Simulation summary

At the r2SCAN+rVV10 on r2SCAN geometries level, one impact of a neutral 25 eV Xe atom on F-terminated Si(100)-(2×1) (one F per dimer atom) (perpendicular incidence, target point 0.1 Å from the highest Si, line 0.59 Å from F lying 1.5 Å above the top and 0.10 Å from Si lying at the top, substrate at 0 K, snapshot at the projectile's force maximum) (remark: not checked against measurements; one trajectory, not a mean) shows a potential energy with respect to the substrate at rest and the projectile at infinite separation of 4.18 eV.
According to r2SCAN, one impact of a neutral 25 eV Xe atom on bare TiN(100) slab (incident along the normal, aimed at a point 0.1 Å from the highest Ti atom, on a line that passes 0.10 Å from Ti 0.2 Å below the top and 0.10 Å from N 2.2 Å below the top, slab at 0 K, at the moment of the greatest force on the projectile) (remark: not checked against measurements; one trajectory, not a mean) has a potential energy with respect to the substrate at rest and the projectile at infinite separation of 9.99 eV.
At the HSE06 on r2SCAN geometries level, one impact of a neutral 25 eV Ar atom on α-cristobalite SiO2(101) with 4.9 Si-H per nm² (incident along the normal, aimed at a point 0.1 Å from the highest Si atom, on a line that passes 0.68 Å from H 1.3 Å above the top and 0.10 Å from Si at the top, slab at 0 K, at the moment of the greatest force on the projectile) (remark: not checked against measurements; one trajectory, not a mean) shows a potential energy with respect to the substrate at rest and the projectile at infinite separation of 13.61 eV.
According to r2SCAN+rVV10 on r2SCAN geometries, one impact of a neutral 15 eV Ar atom on substrate-free single-layer h-BN (incident along the normal, aimed at a point 0.1 Å from the highest B atom, on a line that passes 0.10 Å from B at the top and 1.38 Å from N at the top, slab at 0 K, at the moment of the greatest force on the projectile) (remark: not checked against measurements; one trajectory, not a mean) has a potential energy with respect to the substrate at rest and the projectile at infinite separation of 8.57 eV.